Simulation summary

Compound & Symmetry & Case & Theory & Result \\
\hline
Pd₄Cu & Fmmm & - & DFT (LDA) & density of states N(E) averaged over approximately EF ± 0.4 eV 1.454 states/eV per atom \\
beta-Nb₂N & P-31m & - & DFT-r2SCAN & density of states N(E) averaged over approximately EF ± 0.4 eV 0.407 states/eV per atom \\
Sn₂Pt₂S₂Te₅Se & Cm & - & DFT-PBEsol & density of states N(E) averaged over approximately EF ± 0.4 eV 0.336 states/eV per atom; GH 21.56 GPa; Young's modulus E in the Hill approximation 55.82 GPa; isotropic Poisson ratio (VRH) 0.294; longitudinal sound velocity vl (polycrystalline) 3.058 km/s; shear sound speed (polycrystalline) 1.651 km/s \\
LiCo2Ge & I4/mmm & - & OFR2 & density of states N(E) averaged over approximately EF ± 0.4 eV 0.746 states/eV per atom \\
NbTi₅C₆ & P-3m1 & under uniaxial strain of -1.5% in the [0001] direction & DFT-HSE06 & density of states N(E) averaged over approximately EF ± 0.4 eV 0.158 states/eV per atom; elastic strain energy 3.776 meV atom⁻¹; stress along the uniaxial loading direction (positive for tension) -7.803 GPa \\
Pd₃Cu₂Ag & P-3m1 & - & DFT-r2SCAN & density of states N(E) averaged over approximately EF ± 0.4 eV 0.922 states/eV per atom; Γ-point frequency of the computational cell's topmost phonon branch 227.1 cm^-1; PdCu–PdAg mixing energy (Pm-3m endmembers as reference) 39.98 meV atom⁻¹ \\
Rh₃Pt₃Au₂Zn₄ & I4/mmm & - & r2SCAN+SOC & density of states N(E) averaged over approximately EF ± 0.4 eV 0.653 states/eV per atom \\
ZrTiNbGa & Cmm2 & - & LAK & density of states N(E) averaged over approximately EF ± 0.4 eV 1.024 states/eV per atom \\